{"formula": "H loss from Ta(NH)I3* to give TaNI3* and H* on the N-terminated (10-11) facet of epsilon-TaN", "xc": "RPBE//rev-vdW-DF2", "remark": "this method puts whole depositions too far uphill; a pose with a barely broken bond is lower", "reaction energy for separately adsorbed reactants and products [eV]": -1.75}
{"formula": "bare monoclinic ZrO2(-111)", "case": "N atom (bonded to 2 H and N, and to Zr of the surface; donating an H bond to O) of intact adsorbed N2H4, coverage 0.75 per nm²", "xc": "HSE06 ΔSCF on r2SCAN+rVV10 geometries", "remark": "its lab check passed, but had no case like this", "N 1s binding energy (referenced to the vacuum level of the adsorbate-free surface, calibrated to one measured line) [eV]": 406.36}